Q: What does DFT-PBEsol give for the coincidence interface of Ir(111) with Ta-terminated WC-type TaN(0001) (16:13 surface unit cells, twist angle 13.9°, in-plane strain in TaN of 2.7% and 2.7%) (remark: not checked against measurements; an idealized interface)?
A: The W_sep, cleavage plane in Ir behind its interfacial layer is 4.13 J/m^2.

Task: estimate the r²SCAN+rVV10 result for the coincidence interface of Ir(111) with bcc Ta(110) (6:5 lattice match, 19.5° rotation, strains of 0.8% and -1.3% in Ta) (remark: not checked against measurements; an idealized interface).
Answer: W_sep, cleavage plane in Ir behind its interfacial layer 4.54 J/m^2

Q: What does r²SCAN+rVV10 give for the coincidence interface of Ir(111) with N-terminated wurtzite AlN(000-1) (4:3 surface unit cells, twist angle 30°, in-plane strain in AlN of 1% and 1%) (remark: not checked against measurements; an idealized interface)?
A: The W_sep, cleavage plane in Ir behind its interfacial layer is 5.78 J/m^2.

Q: What does RPBE give for the coincidence interface of Ir(111) with Si-terminated 3C-SiC(111) (4:3 surface unit cells, twist angle 30°, in-plane strain in SiC of 1.9% and 1.9%) (remark: not checked against measurements; an idealized interface)?
A: The W_sep, cleavage plane in Ir behind its interfacial layer is 3.54 J/m^2.